Calculated properties

Calculations on BST50 (BaSrTi₂O₆) in #123 (ε_biax = +2.4% in the (100) plane) with DFT (PBEsol) yield a lattice parameter c of 8.054 angstrom, a theoretical density of 5.498 g/cc, an average nearest-neighbor distance ⟨d_NN⟩ of 2.136 angstrom, a shortest Ti nearest-neighbour distance of 1.939 angstrom, a longest Ti–neighbour distance in the first coordination sphere of 2.054 angstrom and a relative change in the (100) interplanar spacing of -1.444 %. Calculations on In3AlO6 in R3 (-1.2% biaxial strain in the (10-10) plane) with DFT (PBE) yield a lattice parameter c of 14.09 angstrom, a theoretical density of 6.577 g/cc, an average nearest-neighbor distance ⟨d_NN⟩ of 2.004 angstrom, a shortest O nearest-neighbour distance of 1.913 angstrom, a longest O–neighbour distance in the first coordination sphere of 2.319 angstrom and a relative change in the (10-10) interplanar spacing of 1.006 %. Calculations on Co₃Pt₂Si₁₀ in #139 (ε_biax = -0.5% in the (100) plane) with DFT (r2SCAN) yield a lattice parameter c of 28.55 angstrom, a theoretical density of 6.875 g/cc, an average nearest-neighbor distance ⟨d_NN⟩ of 2.318 angstrom, a shortest Co nearest-neighbour distance of 2.279 angstrom, a longest Co–neighbour distance in the first coordination sphere of 2.324 angstrom and a relative change in the (100) interplanar spacing of 0.443 %. With DFT (PBEsol), we obtain for Hf₃Ru₃As₂P in #174 (ε_biax = -3% in the (11-20) plane) a lattice parameter c of 3.748 angstrom, a theoretical density of 12.54 g/cc, an average nearest-neighbor distance ⟨d_NN⟩ of 2.499 angstrom, a shortest Hf nearest-neighbour distance of 2.619 angstrom, a longest Hf–neighbour distance in the first coordination sphere of 3.573 angstrom and a relative change in the (11-20) interplanar spacing of 2.936 %.